At the r2SCAN meta-GGA level, GaHg$_{2}$CuSe$_{3}$S (space group Cm) shows a volume per atom of 25 Å³ per atom.